Relaxed structures from a DFT study of hexafluorobutadiene adsorbed on fluorinated rutile SnO2(110), with 4.7 terminal F and 4.7 bridging F per nm²

They can include metastable forms and reference structures, such as a clean host or a free molecule. Learned potentials proposed many of the starting structures, and made any amorphous part.

A slab (C4F30O84Sn48), relaxed in r2SCAN+rVV10 with the first 78 atoms held:
166
Lattice="11.7086 0 0 4.0184 10.9974 0 0 0 35" pbc="T T F"
F 2.622 1.834 5.001
F 5.241 3.667 5.001
F 7.865 5.499 5.001
F 10.487 7.33 5.001
F 13.108 9.16 5.001
F 4.019 10.996 5
F 7.162 0.92 5.77
F 9.783 2.751 5.77
F 12.404 4.586 5.769
F 3.317 6.419 5.77
F 5.939 8.251 5.77
F 8.559 10.085 5.769
Sn 11.705 0.003 6.897
Sn 2.618 1.837 6.897
Sn 5.239 3.67 6.898
Sn 7.86 5.502 6.898
Sn 10.481 7.336 6.897
Sn 13.102 9.168 6.897
O 9.626 0.186 7.003
O 4.697 1.655 7.011
O 12.247 2.019 7.004
O 7.318 3.487 7.01
O 3.159 3.853 7.006
O 9.939 5.321 7.011
O 5.781 5.686 7.006
O 12.559 7.154 7.012
O 8.402 7.519 7.005
O 3.473 8.987 7.01
O 11.023 9.352 7.005
O 6.094 10.82 7.011
Sn 5.851 0.004 7.1
Sn 8.472 1.837 7.101
Sn 11.093 3.67 7.098
Sn 13.714 5.503 7.1
Sn 4.627 7.336 7.1
Sn 7.248 9.169 7.099
O 7.161 0.921 8.353
O 9.782 2.755 8.352
O 12.402 4.587 8.352
O 3.316 6.42 8.352
O 5.937 8.254 8.352
O 8.558 10.087 8.352
O 11.704 0.006 8.982
O 2.617 1.838 8.983
O 5.239 3.671 8.984
O 7.86 5.503 8.984
O 10.481 7.336 8.983
O 13.102 9.17 8.983
Sn 1.308 0.92 10.277
Sn 3.929 2.753 10.277
Sn 6.55 4.586 10.278
Sn 9.171 6.419 10.278
Sn 11.792 8.252 10.277
Sn 14.413 10.085 10.277
O 9.217 0.771 10.363
Sn 7.162 0.921 10.416
O 5.106 1.071 10.364
O 11.839 2.604 10.364
Sn 9.783 2.753 10.415
O 7.727 2.903 10.363
O 2.751 4.437 10.364
Sn 12.404 4.586 10.414
O 10.348 4.736 10.364
O 5.373 6.27 10.362
Sn 3.317 6.42 10.415
O 12.969 6.569 10.362
O 7.994 8.103 10.363
Sn 5.938 8.252 10.415
O 3.882 8.402 10.363
O 10.614 9.936 10.362
Sn 8.559 10.085 10.415
O 6.503 10.235 10.362
O 11.706 0.004 11.594
O 2.618 1.837 11.595
O 5.239 3.671 11.595
O 7.86 5.504 11.595
O 10.482 7.336 11.595
O 13.102 9.169 11.594
O 7.159 0.92 12.461
O 9.78 2.752 12.458
O 12.406 4.589 12.458
O 3.318 6.422 12.462
O 5.937 8.254 12.463
O 8.558 10.086 12.463
Sn 11.705 0.005 13.627
Sn 2.618 1.838 13.629
Sn 5.239 3.671 13.629
Sn 7.86 5.504 13.63
Sn 10.481 7.337 13.63
Sn 13.101 9.169 13.628
O 9.649 0.154 13.702
O 4.673 1.689 13.706
O 12.27 1.988 13.7
O 7.295 3.521 13.703
O 3.183 3.82 13.702
O 9.916 5.354 13.701
O 5.805 5.653 13.704
O 12.537 7.186 13.703
O 8.425 7.486 13.705
O 3.449 9.02 13.706
O 11.046 9.318 13.703
O 6.07 10.854 13.705
Sn 5.849 0.004 13.777
Sn 8.469 1.835 13.769
Sn 11.094 3.671 13.76
Sn 13.717 5.505 13.771
Sn 4.628 7.337 13.777
Sn 7.248 9.169 13.777
O 7.163 0.921 15.083
O 9.786 2.755 15.069
O 12.402 4.583 15.073
O 3.316 6.417 15.084
O 5.937 8.253 15.084
O 8.558 10.087 15.085
O 11.703 0.011 15.703
O 2.615 1.841 15.707
O 5.237 3.674 15.706
O 7.862 5.501 15.707
O 10.481 7.336 15.707
O 13.097 9.169 15.705
Sn 1.307 0.92 16.948
Sn 3.929 2.754 16.947
Sn 14.412 10.083 16.941
Sn 6.548 4.59 16.951
Sn 9.168 6.424 16.95
Sn 11.789 8.254 16.953
O 9.246 0.744 17.077
O 5.087 1.107 17.083
O 11.86 2.574 17.099
Sn 9.778 2.757 17.131
O 7.704 2.938 17.075
O 2.766 4.401 17.081
Sn 12.402 4.591 17.141
O 10.326 4.769 17.077
O 5.393 6.238 17.079
O 12.943 6.6 17.075
O 8.015 8.072 17.078
O 3.855 8.432 17.073
O 10.638 9.906 17.082
O 6.479 10.27 17.073
Sn 7.163 0.92 17.163
Sn 3.316 6.419 17.162
Sn 5.936 8.255 17.163
Sn 8.557 10.087 17.164
F 11.7 0 18.289
F 2.616 1.843 18.296
F 5.235 3.672 18.296
F 7.864 5.5 18.295
F 10.482 7.332 18.296
F 13.103 9.173 18.294
F 7.219 0.934 19.075
F 9.774 2.769 19.059
F 12.384 4.598 19.067
F 3.292 6.392 19.072
F 5.924 8.261 19.069
F 8.559 10.1 19.071
F 0.845 1.365 20.55
F 10.058 0.477 20.703
F 2.547 3.359 20.823
C 12.147 2.465 21.177
C 9.841 1.582 21.332
C 1.346 3.476 21.281
C 10.799 2.515 21.604
F 8.618 1.742 21.708
F 12.814 4.614 21.839
F 10.398 3.601 22.255

A slab (C4F30O84Sn48, net moment 1.1 μB), relaxed in r2SCAN+rVV10 with the first 78 atoms held:
166
Lattice="11.7086 0 0 4.0184 10.9974 0 0 0 35" pbc="T T F"
F 2.622 1.834 5.001
F 5.241 3.667 5.001
F 7.865 5.499 5.001
F 10.487 7.33 5.001
F 13.108 9.16 5.001
F 4.019 10.996 5
F 7.162 0.92 5.77
F 9.783 2.751 5.77
F 12.404 4.586 5.769
F 3.317 6.419 5.77
F 5.939 8.251 5.77
F 8.559 10.085 5.769
Sn 11.705 0.003 6.897
Sn 2.618 1.837 6.897
Sn 5.239 3.67 6.898
Sn 7.86 5.502 6.898
Sn 10.481 7.336 6.897
Sn 13.102 9.168 6.897
O 9.626 0.186 7.003
O 4.697 1.655 7.011
O 12.247 2.019 7.004
O 7.318 3.487 7.01
O 3.159 3.853 7.006
O 9.939 5.321 7.011
O 5.781 5.686 7.006
O 12.559 7.154 7.012
O 8.402 7.519 7.005
O 3.473 8.987 7.01
O 11.023 9.352 7.005
O 6.094 10.82 7.011
Sn 5.851 0.004 7.1
Sn 8.472 1.837 7.101
Sn 11.093 3.67 7.098
Sn 13.714 5.503 7.1
Sn 4.627 7.336 7.1
Sn 7.248 9.169 7.099
O 7.161 0.921 8.353
O 9.782 2.755 8.352
O 12.402 4.587 8.352
O 3.316 6.42 8.352
O 5.937 8.254 8.352
O 8.558 10.087 8.352
O 11.704 0.006 8.982
O 2.617 1.838 8.983
O 5.239 3.671 8.984
O 7.86 5.503 8.984
O 10.481 7.336 8.983
O 13.102 9.17 8.983
Sn 1.308 0.92 10.277
Sn 3.929 2.753 10.277
Sn 6.55 4.586 10.278
Sn 9.171 6.419 10.278
Sn 11.792 8.252 10.277
Sn 14.413 10.085 10.277
O 9.217 0.771 10.363
Sn 7.162 0.921 10.416
O 5.106 1.071 10.364
O 11.839 2.604 10.364
Sn 9.783 2.753 10.415
O 7.727 2.903 10.363
O 2.751 4.437 10.364
Sn 12.404 4.586 10.414
O 10.348 4.736 10.364
O 5.373 6.27 10.362
Sn 3.317 6.42 10.415
O 12.969 6.569 10.362
O 7.994 8.103 10.363
Sn 5.938 8.252 10.415
O 3.882 8.402 10.363
O 10.614 9.936 10.362
Sn 8.559 10.085 10.415
O 6.503 10.235 10.362
O 11.706 0.004 11.594
O 2.618 1.837 11.595
O 5.239 3.671 11.595
O 7.86 5.504 11.595
O 10.482 7.336 11.595
O 13.102 9.169 11.594
O 7.16 0.921 12.461
O 9.782 2.754 12.46
O 12.404 4.587 12.46
O 3.318 6.418 12.46
O 5.941 8.252 12.461
O 8.559 10.085 12.463
Sn 11.706 0.004 13.629
Sn 2.617 1.836 13.63
Sn 5.238 3.669 13.626
Sn 7.862 5.504 13.626
Sn 10.483 7.337 13.63
Sn 13.103 9.169 13.629
O 9.65 0.153 13.702
O 4.673 1.687 13.702
O 12.27 1.986 13.702
O 7.295 3.522 13.706
O 3.182 3.818 13.702
O 9.918 5.354 13.701
O 5.806 5.651 13.707
O 12.538 7.186 13.701
O 8.428 7.486 13.702
O 3.45 9.019 13.702
O 11.048 9.318 13.703
O 6.071 10.851 13.703
Sn 5.85 0.003 13.776
Sn 8.471 1.836 13.77
Sn 11.095 3.671 13.77
Sn 13.714 5.502 13.77
Sn 4.629 7.336 13.77
Sn 7.25 9.169 13.776
O 7.163 0.919 15.08
O 9.785 2.752 15.073
O 12.404 4.586 15.082
O 3.315 6.421 15.074
O 5.937 8.254 15.081
O 8.559 10.085 15.086
O 11.705 0.003 15.707
O 2.615 1.832 15.708
O 5.232 3.663 15.7
O 7.869 5.508 15.7
O 10.487 7.338 15.708
O 13.104 9.168 15.707
Sn 6.551 4.586 16.92
Sn 1.306 0.917 16.955
Sn 3.925 2.75 16.95
Sn 9.175 6.421 16.951
Sn 11.795 8.254 16.955
Sn 14.414 10.084 16.951
O 9.241 0.741 17.082
O 5.082 1.104 17.076
O 11.856 2.568 17.084
Sn 9.782 2.754 17.141
O 7.704 2.939 17.056
O 2.775 4.402 17.071
O 10.325 4.769 17.073
O 5.397 6.232 17.055
Sn 3.319 6.417 17.142
O 12.953 6.602 17.084
O 8.019 8.068 17.074
O 3.861 8.431 17.085
O 10.643 9.908 17.088
O 6.476 10.261 17.09
Sn 7.161 0.923 17.156
Sn 12.405 4.585 17.161
Sn 5.941 8.247 17.158
Sn 8.56 10.084 17.165
F 11.702 0.002 18.298
F 2.616 1.838 18.297
F 5.246 3.683 18.293
F 7.855 5.488 18.293
F 10.484 7.333 18.297
F 13.107 9.17 18.298
F 7.159 0.999 19.068
F 9.732 2.787 19.057
F 12.404 4.584 19.069
F 3.368 6.377 19.057
F 5.95 8.168 19.069
F 8.561 10.084 19.071
F 5.881 2.884 21.036
C 6.812 3.829 21.05
C 6.376 5.183 21.052
C 5.076 5.599 21.137
F 7.306 6.129 21.083
C 8.108 3.413 21.174
F 9.114 4.219 21.247
F 4.067 4.795 21.154
F 8.409 2.172 21.324
F 4.775 6.839 21.299
